compound	space group	case	theory	remark	result
quartz (SiO2)	P3_221	interstitial Ir atom, charge +1, spin 1, about C2 symmetry, nucleus: O with 2 Si at 1.61 to 1.62 Å, 3.59 Å from the atom with the most spin, mean of 2 alike	r²SCAN on HSE06 geometries	-	CQ(¹⁷O) -5.10 MHz; ∫(ρ↑ − ρ↓) dV over the atom's Voronoi cell 0.003 electrons
monoclinic HfO2	P2_1/c	P-for-O substitution, charge 0, spin 1/2, on the O site with 3 Hf at a mean 2.08 Å, about C1 symmetry, nucleus: O with 3 Hf at 2.06 to 2.17 Å, 2.59 Å from the atom with the most spin	PBEsol on HSE06 geometries	this charge is never the stable one; the sign means little, as η is near 1	CQ(¹⁷O) 0.97 MHz